With PBE, we obtain for the (100) surface plane of CaMn2Pb2 (space group #139) (d_slab = 9.0 Å) (remark: not the ground state) a net moment of 1.49 μB/atom. Calculations on Fe3NiB2 (space group #42) with PBEsol yield a net moment of 1.01 μB/atom.